DFT results

## AlSb (F-43m)
r2SCAN with independent particles and G0W0's gap results
spread of the absorption onset energy E_onset between polarisations: 0.00 eV
IPA optical dielectric constant: 9.57
photovoltaic efficiency limit for an absorber thickness of 500 nm: 9.4 %
linear absorption coefficient at a wavelength of 589 nm: 0.00 per μm
observed: electronic permittivity = 10.2 (optical dielectric constant)

## GaGeSe (R-3m)
r2SCAN+D4 with independent particles and HSE06's gap results
spread of the absorption onset energy E_onset between polarisations: 1.36 eV
photovoltaic efficiency limit for an absorber thickness of 500 nm: 25.1 %
IPA optical dielectric constant: 9.00
linear absorption coefficient at a wavelength of 589 nm: 2.26 per μm

## monoclinic La2FeRhO6 (P21/c, no. 14)
r2SCAN+U with independent particles and r2SCAN+U's gap results
spread of the absorption onset energy E_onset between polarisations: 0.06 eV
IPA optical dielectric constant: 6.92
linear absorption coefficient at a wavelength of 589 nm: 17.02 per μm
photovoltaic efficiency limit for an absorber thickness of 50 nm: 16.9 %

## Ca2IrNbO6 (P21/c)
r2SCAN with independent particles and HSE06's gap results
spread of the absorption onset energy E_onset between polarisations: 0.02 eV
IPA optical dielectric constant: 5.82
photovoltaic efficiency limit for an absorber thickness of 30 nm: 2.9 %
linear absorption coefficient at a wavelength of 589 nm: 0.00 per μm

## monoclinic ordered Ga0.5Al1.5Te3 (Pm, no. 6), gap: HSE06, wavelength: 589, thickness: 500
r2SCAN with independent particles and HSE06's gap results
spread of the absorption onset energy E_onset between polarisations: 1.01 eV
linear absorption coefficient at a wavelength of 589 nm: 0.84 per μm
photovoltaic efficiency limit for an absorber thickness of 500 nm: 18.9 %
IPA optical dielectric constant: 7.42

## orthorhombic K2Te2 (potassium ditelluride) (Pbam, no. 55)
r2SCAN+rVV10 with independent particles and HSE06's gap results
spread of the absorption onset energy E_onset between polarisations: 1.33 eV
IPA optical dielectric constant: 6.79
photovoltaic efficiency limit for an absorber thickness of 500 nm: 14.9 %
linear absorption coefficient at a wavelength of 589 nm: 12.14 per μm

## orthorhombic LuNbO3 (Amm2, no. 38)
r2SCAN with independent particles and HSE06's gap results
spread of the absorption onset energy E_onset between polarisations: 1.99 eV
IPA optical dielectric constant: 6.72
photovoltaic efficiency limit for an absorber thickness of 500 nm: 17.1 %
linear absorption coefficient at a wavelength of 589 nm: 0.00 per μm

## YCuO3 (Pnma)
r2SCAN+U with independent particles and r2SCAN+U's gap results
spread of the absorption onset energy E_onset between polarisations: 0.07 eV
IPA optical dielectric constant: 11.13
linear absorption coefficient at a wavelength of 589 nm: 48.96 per μm
photovoltaic efficiency limit for an absorber thickness of 50 nm: 25.3 %

## orthorhombic Ba3Cu2O6 (Cmmm, no. 65)
r2SCAN with independent particles and HSE06's gap results
spread of the absorption onset energy E_onset between polarisations: 0.13 eV
IPA optical dielectric constant: 5.24
photovoltaic efficiency limit for an absorber thickness of 500 nm: 20.5 %
linear absorption coefficient at a wavelength of 589 nm: 13.14 per μm

## Cr2O3 (R-3c), gap: own, wavelength: 193, thickness: 500
r2SCAN with independent particles and r2SCAN's gap results
spread of the absorption onset energy E_onset between polarisations: 0.02 eV
linear absorption coefficient at a wavelength of 193 nm: 100.13 per μm
photovoltaic efficiency limit for an absorber thickness of 500 nm: 9.5 %
IPA optical dielectric constant: 6.57
observed: electronic permittivity = 6.5 (square of refractive index)

## monoclinic CuO (cupric oxide) (C2/c, no. 15), gap: own, wavelength: 589, thickness: 30
r2SCAN+U with independent particles and r2SCAN+U's gap results
spread of the absorption onset energy E_onset between polarisations: 0.09 eV
linear absorption coefficient at a wavelength of 589 nm: 16.76 per μm
photovoltaic efficiency limit for an absorber thickness of 30 nm: 13.5 %
IPA optical dielectric constant: 7.42

## monoclinic Ca2La2TaNbV2O12 (Pc, no. 7), gap: own, wavelength: 589, thickness: 30
r2SCAN+U with independent particles and r2SCAN+U's gap results
spread of the absorption onset energy E_onset between polarisations: 0.05 eV
linear absorption coefficient at a wavelength of 589 nm: 12.09 per μm
photovoltaic efficiency limit for an absorber thickness of 30 nm: 13.3 %
IPA optical dielectric constant: 6.52

## cubic PtSnSe (P213, no. 198), gap: HSE06, wavelength: 589, thickness: 500
r2SCAN+rVV10 with independent particles and HSE06's gap results
spread of the absorption onset energy E_onset between polarisations: 0.00 eV
linear absorption coefficient at a wavelength of 589 nm: 49.66 per μm
photovoltaic efficiency limit for an absorber thickness of 500 nm: 20.3 %
IPA optical dielectric constant: 19.97

## tetragonal K2US4 (I4/mmm, no. 139)
r2SCAN with independent particles and HSE06's gap results
spread of the absorption onset energy E_onset between polarisations: 0.29 eV
IPA optical dielectric constant: 6.62
photovoltaic efficiency limit for an absorber thickness of 30 nm: 18.0 %
linear absorption coefficient at a wavelength of 589 nm: 18.75 per μm

## orthorhombic ordered Rb0.5K0.5Te (Pbam, no. 55)
r2SCAN+rVV10 with independent particles and HSE06's gap results
spread of the absorption onset energy E_onset between polarisations: 1.42 eV
IPA optical dielectric constant: 5.64
photovoltaic efficiency limit for an absorber thickness of 500 nm: 17.3 %
linear absorption coefficient at a wavelength of 589 nm: 9.68 per μm

## monoclinic Si3As11 (Pm, no. 6), gap: HSE06, wavelength: 589, thickness: 500
r2SCAN with independent particles and HSE06's gap results
spread of the absorption onset energy E_onset between polarisations: 0.61 eV
linear absorption coefficient at a wavelength of 589 nm: 10.66 per μm
photovoltaic efficiency limit for an absorber thickness of 500 nm: 23.9 %
IPA optical dielectric constant: 12.46

## orthorhombic TmCuO3 (Pnma, no. 62)
r2SCAN+U+rVV10 with independent particles and r2SCAN+U+rVV10's gap results
spread of the absorption onset energy E_onset between polarisations: 0.06 eV
IPA optical dielectric constant: 10.67

## monoclinic Y4Si3H4Br4F10 (C2/m, no. 12)
r2SCAN with independent particles and HSE06's gap results
spread of the absorption onset energy E_onset between polarisations: 2.65 eV
IPA optical dielectric constant: 3.27
photovoltaic efficiency limit for an absorber thickness of 500 nm: 2.8 %
linear absorption coefficient at a wavelength of 589 nm: 0.00 per μm

## tetragonal Sr2LaNbN4 (P-421c, no. 114)
r2SCAN with independent particles and HSE06's gap results
spread of the absorption onset energy E_onset between polarisations: 0.06 eV
IPA optical dielectric constant: 6.45
photovoltaic efficiency limit for an absorber thickness of 500 nm: 6.7 %
linear absorption coefficient at a wavelength of 589 nm: 0.00 per μm

## monoclinic Zn3Ti4Mo3O20 (P2/c, no. 13), gap: own, wavelength: 589, thickness: 500
r2SCAN with independent particles and r2SCANh's gap results
spread of the absorption onset energy E_onset between polarisations: 0.13 eV
linear absorption coefficient at a wavelength of 589 nm: 0.00 per μm
photovoltaic efficiency limit for an absorber thickness of 500 nm: 0.5 %
IPA optical dielectric constant: 5.83
V_d: 16.1

## orthorhombic CuHgTeI (Pmma, no. 51)
r2SCAN with independent particles and HSE06's gap results
spread of the absorption onset energy E_onset between polarisations: 0.20 eV
IPA optical dielectric constant: 7.51
photovoltaic efficiency limit for an absorber thickness of 30 nm: 8.7 %
linear absorption coefficient at a wavelength of 589 nm: 0.47 per μm

## trigonal Ta2V4O9 (P-3c1, no. 165)
r2SCAN+U with independent particles and r2SCAN+U's gap results
spread of the absorption onset energy E_onset between polarisations: 0.05 eV
IPA optical dielectric constant: 6.57
linear absorption coefficient at a wavelength of 589 nm: 22.18 per μm
photovoltaic efficiency limit for an absorber thickness of 30 nm: 17.8 %

## trigonal MnCrNbO6 (P312, no. 149), gap: HSE06, wavelength: 193, thickness: 500
r2SCAN with independent particles and HSE06's gap results
spread of the absorption onset energy E_onset between polarisations: 0.00 eV
linear absorption coefficient at a wavelength of 193 nm: 119.79 per μm
photovoltaic efficiency limit for an absorber thickness of 500 nm: 9.1 %
IPA optical dielectric constant: 6.98

## rhombohedral FeRhO3 (R3c, no. 161), gap: own, wavelength: 589, thickness: 500
r2SCAN+U with independent particles and r2SCAN+U's gap results
spread of the absorption onset energy E_onset between polarisations: 0.00 eV
linear absorption coefficient at a wavelength of 589 nm: 28.29 per μm
photovoltaic efficiency limit for an absorber thickness of 500 nm: 29.2 %
IPA optical dielectric constant: 9.82